Task: estimate the a collision-limit estimate on ωB97M-V//PBE0-D3(BJ) result for the gas-phase reaction SnF3(OH) → SnF2(OH) + F (remark: not checked against measurements).
Answer: log10 of an upper bound on the high-pressure rate constant in s⁻¹ (200 °C) -32.3, log10 of an upper bound on the high-pressure rate constant in s⁻¹ (300 °C) -23.6 and log10 of an upper bound on the high-pressure rate constant in s⁻¹ (400 °C) -17.5